Calculated properties

compound	space group	case	measured	functional	remark	result
CdHg2Zn2Se5	R3m	(0001) biaxial strain, ε = +2.4%	-	PET-OMAD-S (machine-learned potential)	-	lowest optical phonon at the zone centre (negative if imaginary) 18.97 cm⁻¹
Ni2GeO4	Fd-3m	-1% biaxial strain in the (001) plane	unstrained Ni2GeO4 (cubic, Fd-3m): ordered moment 2.2 μB (for Ni, 4.2 K)	mTASK	-	largest spin moment on one atom 1.720 μB
MoAu2	Fd-3m	-	-	PBEsol	without LO-TO splitting	highest zone-center phonon 296 cm⁻¹
NaAgAlF6	C2	-	-	r2SCAN	-	lowest optical phonon at the zone centre (negative if imaginary) 54.65 cm⁻¹
In2Ga2AsP2Sb	P2	(100) biaxial strain, ε = +2%	-	r2SCAN	-	longest distance from In to its first shell of neighbours 2.748 Å; strain normal to the (100) plane -1.994 %
CaBeSi	F-43m	-	-	PBEsol	-	lowest optical phonon at the zone centre (negative if imaginary) 309.7 cm⁻¹; birefringence (extraordinary less ordinary index) 0.000
SrLaZnNbO6	P1	-	-	r2SCAN	doubtful; without LO-TO splitting	highest zone-center phonon 770 cm⁻¹
HfCr5Ga2	P-4m2	-	-	MACE-MPA-0 (machine-learned potential)	-	shear modulus (Hill average) 89.08 GPa; Young's modulus (Hill average) 225.1 GPa; elastic constant C11 315.4 GPa; elastic constant C12 60.05 GPa; elastic constant C13 100.7 GPa; elastic constant C33 273.6 GPa
ZrNbMoIr	F-43m	-	-	PBEsol	-	density of states within about 0.2 eV of the Fermi level 0.449 states/eV per atom; mean Fermi velocity 3.631 10⁵ m/s; shear modulus (Hill average) 100.4 GPa; Young's modulus (Hill average) 262.5 GPa; elastic constant C11 406.1 GPa; elastic constant C12 137.0 GPa
BaAl2O4	I41/a	-	BaAl2O4 (P63): refractive index 1.683 (at 589 nm)	r2SCAN	-	lowest optical phonon at the zone centre (negative if imaginary) -99.77 cm⁻¹; mean electronic relative permittivity 3.539; long-wavelength refractive index (mean over directions) 1.881; birefringence (extraordinary less ordinary index) -0.032
Zr2Ge	I4/mcm	-	-	optB86b-vdW	-	density of states within about 0.4 eV of the Fermi level 0.567 states/eV per atom
CoAl2Cu	P4/mmm	-	-	HISS	-	theoretical band gap 0.00 eV